First-principles data

Within r2SCAN, Ga2SSe2 (Cc, no. 9) (remark: doubtful: two programs disagree under PBEsol) is found to have a mean distance to the nearest neighbour of 2.305 Å.

Within DD-RSH-CAM, ZrO2 (P42/nmc) (at 10 GPa) is found to have a calculated band gap of 6.67 eV. In the lab, ZrO2 (tetragonal, P42/nmc) at ambient pressure shows a band gap of 5.8 eV.

ScAuS2 (R3m) was studied in vdW-DF3-opt1, where its volume equals 20.1 Å³/atom.

Within HSE06, ZnAgPd2 (P4/mmm, no. 123) is found to have an elastic Debye temperature of 277.5 K.

Within HSE06, ordered Rb0.5Cs0.5ScSe2 (P-6m2, no. 187) (with the lattice vectors of RbCsSc2S4) is found to have a calculated band gap of 2.03 eV.

AgCu2Ba3O6 (C2/m, no. 12) was studied in PBEsol, where its bulk modulus equals 105 GPa.

Al2CuSe4 (P-42m, no. 111) was studied in r2SCAN, where its density of states within about 0.2 eV of the Fermi level equals 0.595 states/eV per atom.

ordered ZnSe0.6S0.2Te0.2 (Cm, no. 8) (under biaxial strain of +1% in the (001) plane) was studied in evGW0@r2SCAN, where its calculated smallest direct gap equals 2.457 eV.

BeCa3N2O (P4/mmm, no. 123) was studied in MS1, where its calculated smallest direct gap equals 1.675 eV.

InZnSc2 (P4/mmm, no. 123) was studied in PBEsol (remark: without LO-TO splitting), where its highest zone-center phonon frequency equals 227 cm-1.

Within r2SCAN, ScTiIr2 (Cmmm) (on the lattice of ScHfIr2) is found to have a mean distance to the nearest neighbour of 2.812 Å and a mean distance from the Ti site to its 14 nearest neighbours of 2.997 Å.

SnInCu2Ni2 (I4mm, no. 107) was studied in r2SCAN, where its density equals 9.053 g/cm³, its mean distance to the nearest neighbour equals 2.527 Å, its lattice constant a equals 3.650 Å, its lattice constant c equals 13.16 Å and its mean distance from the Ni site to its 9 nearest neighbours equals 2.571 Å.

Within r2SCAN+rVV10, InScS2 (P63/mmc, no. 194) (under biaxial strain of -1.5% in the (0001) plane) is found to have a volume of 21.7 Å³/atom.

AlZn3 (C2/m, no. 12) (ε_biax = +2% in the (010) plane, all other strains zero) was studied in HISS (remark: without LO-TO splitting), where its highest zone-center phonon frequency equals 255 cm-1.

Within PBEsol, ordered Mg0.5Zn0.5Se0.75Te0.25 (R3m, no. 160) (remark: doubtful) is found to have a static dielectric constant of 9.2.

ordered KNa0.5Li0.5Te0.75Se0.25 (Fmm2, no. 42) was studied in r2SCAN, where its mean electronic relative permittivity equals 3.885 and its long-wavelength refractive index (mean over directions) equals 1.971.